[r²SCAN+rVV10] LiTa2S4 (2L): normal stiffness = 68.5 GPa/nm, shear-mode force constant per unit area = 20.2 GPa/nm, interlayer distance between facing atomic planes = 2.95 Å
[r²SCAN+rVV10] BiS2 (2L) (remark: this method failed a lab check: normal stiffness): normal stiffness = 59.0 GPa/nm
[r²SCAN+rVV10] ZnPSe3 (2L): normal stiffness = 47.5 GPa/nm, shear-mode force constant per unit area = 9.27 GPa/nm, interlayer distance between facing atomic planes = 2.62 Å
[r²SCAN+rVV10] CaCl2O4 (2L) (remark: this method failed a lab check: normal stiffness): normal stiffness = 67.7 GPa/nm